crystal  symmetry  theory  computed band gap [eV]
trigonal ScK₂CsP₂O₈  P3̄m1, no. 164  DFT (PBEsol)  4.24
hexagonal BaPt  P6₃/mmc, no. 194  HSE06 hybrid DFT  0.00